First-principles data

Within DFT-PBEsol, a (101) film of NiFe (about 10 Å thick, with Pt for the outermost Fe) is found to have a density of states within about 0.2 eV of the Fermi level of 0.858 states/eV per atom, a spin polarisation near the Fermi level of -47.17 % and a largest spin moment on one atom of 2.745 μB. Within DFT-PBE, the (11-20) surface of TaPbS2 [P63/mmc] (8.2 Å film) (remark: doubtful) is found to have a density of states within about 0.2 eV of the Fermi level of 0.466 states/eV per atom. WC-type NbN(11$\bar{2}$0) surface (8.8 Å film) was studied in PW91, where its density of states within about 0.2 eV of the Fermi level equals 0.549 states/eV per atom. Within LDA (VWN), Cu(111) surface [#225] (12.4 Å film) is found to have a density of states within about 0.2 eV of the Fermi level of 0.311 states/eV per atom.